DFT results

| compound | space group | method | result |
|---|---|---|---|
| SrPtCuAl5 | Imm2, no. 44 | r2SCAN | interband ε2 (3 eV) 15; interband ε2 (5 eV) 5.3 |
| Rh2CuAl | Fm-3m, no. 225 | r2SCAN | interband ε2 (3 eV) 13; interband ε2 (5 eV) 5.1 |
| Y3Co2Ni | P4/mmm | r2SCAN | interband ε2 (0.5 eV) 19; interband ε2 (0.75 eV) 16; interband ε2 (1 eV) 14; interband ε2 (1.25 eV) 19; interband ε2 (1.5 eV) 19; interband ε2 (2 eV) 17 |
| Sc5Ni4Pd | P4/mmm | r2SCAN | interband ε2 (0.5 eV) 18; interband ε2 (0.75 eV) 18; interband ε2 (1 eV) 15; interband ε2 (1.25 eV) 8.4; interband ε2 (1.5 eV) 6.6; interband ε2 (2 eV) 6.1 |
| Mg3Pd2Al7 | R-3m | r2SCAN | interband ε2 (3 eV) 14; interband ε2 (5 eV) 4.2 |
| Hf6TiSb2 | P-62m | r2SCAN | interband ε2 (0.5 eV) 56; interband ε2 (0.75 eV) 58; interband ε2 (1 eV) 41; interband ε2 (1.25 eV) 33; interband ε2 (1.5 eV) 26; interband ε2 (2 eV) 27 |
| VRu6Ga5 | Immm, no. 71 | r2SCAN | interband ε2 (0.5 eV) 65; interband ε2 (0.75 eV) 43; interband ε2 (1 eV) 31; interband ε2 (1.25 eV) 20; interband ε2 (1.5 eV) 19; interband ε2 (2 eV) 21 |
| Y2Cu3AgGa4 | P-4m2 | r2SCAN | interband ε2 (0.5 eV) 47; interband ε2 (0.75 eV) 36; interband ε2 (1 eV) 28; interband ε2 (1.25 eV) 20; interband ε2 (1.5 eV) 18; interband ε2 (2 eV) 9.7 |
| Tm3Pt2Ga9 | Immm, no. 71 | r2SCAN | interband ε2 (0.5 eV) 34; interband ε2 (0.75 eV) 27; interband ε2 (1 eV) 32; interband ε2 (1.25 eV) 32; interband ε2 (1.5 eV) 29; interband ε2 (2 eV) 25 |
| Cs3Cd4F12 | Im-3m, no. 229 | r2SCAN | interband ε2 (3 eV) 0.00; interband ε2 (5 eV) 0.01 |
| Y2Ni4CuAs3 | P-4m2, no. 115 | r2SCAN | interband ε2 (0.5 eV) 71; interband ε2 (0.75 eV) 39; interband ε2 (1 eV) 26; interband ε2 (1.25 eV) 22; interband ε2 (1.5 eV) 19; interband ε2 (2 eV) 12 |
| Pu5Ru3 | I4/mcm, no. 140 | r2SCAN | interband ε2 (0.5 eV) 99; interband ε2 (0.75 eV) 63; interband ε2 (1 eV) 51; interband ε2 (1.25 eV) 47; interband ε2 (1.5 eV) 43; interband ε2 (2 eV) 30 |